SiGe (R-3m), +3% biaxial strain in the (11-20) plane; DFT (r2SCAN); lowest optical phonon at the zone centre (negative if imaginary): 61.40 cm⁻¹
Si7C (Pmm2), -1.6% uniaxial strain along [100]; WC; energy relative to the unstrained cell: 2.180 meV/atom; uniaxial stress, positive in tension: -2.305 GPa
Ag1 Ba1 O2 (P4/mmm, no. 123); MACE-MPA-0 (machine-learned potential); lowest optical phonon at the zone centre (negative if imaginary): 84.39 cm⁻¹
N3 Y4 (I4/mmm, no. 139); vdW-DF2; energy of formation: -1.54 eV per atom
AgLa2Y (P4/mmm); DFT (LDA); density of states within about 0.2 eV of the Fermi level: 1.070 states/eV per atom
Ag1 Cu1 F6 (P312, no. 149); hybrid DFT (HSE06); volume: 12.0 Å³ per atom
Cl4 Na2 Pb1 (Cmmm, no. 65); DFT-PBEsol; volume: 27.1 Å³ per atom
Co2 Ni2 Sn1 Y1 (Cmmm, no. 65); DFT-PBEsol; density of states within about 0.4 eV of the Fermi level: 1.220 states/eV per atom; spin polarisation near the Fermi level: -35.72 %; shear modulus (Hill average): 67.90 GPa; Young's modulus (Hill average): 176.5 GPa; highest zone-centre vibration of the computed cell: 322.7 cm⁻¹; largest spin moment on one atom: 0.830 μB
B2 O6 Sn1 Ti1 (R-3, no. 148), (11-20) biaxial strain, ε = -0.8%; DFT (r2SCAN) (remark: without LO-TO splitting); top optical phonon: 1232 cm⁻¹
Pd5Al3 (Cmmm); DFT-PBEsol; energy of formation: -0.81 eV per atom
Bi1 Li1 S2 (R-3m, no. 166), (0001) biaxial strain, ε = +1.5%; DFT (LDA); calculated smallest direct gap: 1.096 eV
Cs2 Na1 Se1 Ta1 Te3 (Cm, no. 8); DFT-PBEsol; longitudinal speed of sound in a polycrystal: 2.022 km/s; transverse speed of sound in a polycrystal: 1.033 km/s; elastic Debye temperature: 101.9 K